Computed values

PBEsol gives the (100) surface of MgZnHgTe3 [Imm2] (8.9 Å film) a mean distance to the closest neighbouring atom of 2.680 angstrom, a z_max − z_min of the slab's atomic positions of 7.361 angstrom and a closest atom–atom distance of 2.589 angstrom.
PBE+D3(BJ) predicts that a free-standing 2D crystal of monoclinic Mo2ReS5Se [Cm] (2L) has a mean distance to the closest neighbouring atom of 2.396 angstrom, a vertical distance between the top and bottom atoms of 9.326 angstrom and an average spacing between adjacent layers of 6.058 angstrom.
PBEsol gives the (001) surface of monoclinic RuNiGe2 [P21] (9.5 Å thick film) a mean distance to the closest neighbouring atom of 2.382 angstrom, a z_max − z_min of the slab's atomic positions of 8.920 angstrom and a closest atom–atom distance of 2.339 angstrom.
PBE predicts that the (110) surface of tetragonal HfZrCrN3 [I4mm] (6.7 Å thick film) has a mean distance to the closest neighbouring atom of 2.134 angstrom, a z_max − z_min of the slab's atomic positions of 4.647 angstrom and a closest atom–atom distance of 2.074 angstrom.
PBE predicts that the (111) surface of Ta [Im-3m] (9.6 Å film) has a mean distance to the closest neighbouring atom of 2.727 angstrom, a z_max − z_min of the slab's atomic positions of 8.002 angstrom and a closest atom–atom distance of 2.608 angstrom.
PBEsol predicts that the (001) surface of IrO2 [Pa-3] (7.3 Å film) has a mean distance to the closest neighbouring atom of 1.934 angstrom, a z_max − z_min of the slab's atomic positions of 6.335 angstrom and a closest atom–atom distance of 1.870 angstrom.
PBE+D3(BJ) predicts that a free-standing 2D crystal of trigonal Hf2ZrS6 [P-31m] (layer count 1) has a mean distance to the closest neighbouring atom of 2.543 angstrom, a vertical distance between the top and bottom atoms of 2.913 angstrom and a unit-cell parameter a of 6.273 angstrom.
PBEsol gives the (111) surface of Cs2SnI6 double perovskite (13.3 Å thick film) a mean distance to the closest neighbouring atom of 3.113 angstrom, a z_max − z_min of the slab's atomic positions of 9.980 angstrom and a closest atom–atom distance of 2.858 angstrom.
PBE gives the (110) surface of zincblende GaP (7.8 Å thick film) a mean distance to the closest neighbouring atom of 2.357 angstrom, a z_max − z_min of the slab's atomic positions of 6.282 angstrom and a closest atom–atom distance of 2.344 angstrom.
PBE gives the (11-20) surface of hexagonal AgAl [P-6m2] (4.4 Å thick film) a mean distance to the closest neighbouring atom of 2.661 angstrom, a z_max − z_min of the slab's atomic positions of 2.873 angstrom and a closest atom–atom distance of 2.657 angstrom.
r2SCAN+D3(BJ) gives a free-standing 2D crystal of monoclinic HfZr2TiSe8 [P2/m] (2L) a mean distance to the closest neighbouring atom of 2.627 angstrom, a vertical distance between the top and bottom atoms of 9.345 angstrom and an average spacing between adjacent layers of 6.163 angstrom.
PBE predicts that the (010) surface of monoclinic ordered TiSi0.5Ge0.5 [C2/m] (3.7 Å thick film) has a mean distance to the closest neighbouring atom of 2.626 angstrom, a z_max − z_min of the slab's atomic positions of 2.379 angstrom and a closest atom–atom distance of 2.543 angstrom.
PBE+D3(BJ) predicts that a sheet of HfZrSe2Te2 [Pm] (3 layers) has a mean distance to the closest neighbouring atom of 2.735 angstrom, a vertical distance between the top and bottom atoms of 16.16 angstrom and an average spacing between adjacent layers of 6.375 angstrom.
PBEsol predicts that the (001) surface of FeTi2S2Se2 [C2/m] (5.2 Å film) (remark: doubtful) has a mean distance to the closest neighbouring atom of 2.341 angstrom, a z_max − z_min of the slab's atomic positions of 4.731 angstrom and a closest atom–atom distance of 2.317 angstrom.
PBEsol gives the (010) surface of SrCaPt2Cd [Imm2] (8.8 Å film) a mean distance to the closest neighbouring atom of 2.769 angstrom, a z_max − z_min of the slab's atomic positions of 7.864 angstrom and a closest atom–atom distance of 2.522 angstrom.
PBE predicts that the (100) surface of orthorhombic MoRuN2 [Pnnm] (9.9 Å thick film) has a mean distance to the closest neighbouring atom of 2.018 angstrom, a z_max − z_min of the slab's atomic positions of 8.900 angstrom and a closest atom–atom distance of 1.978 angstrom.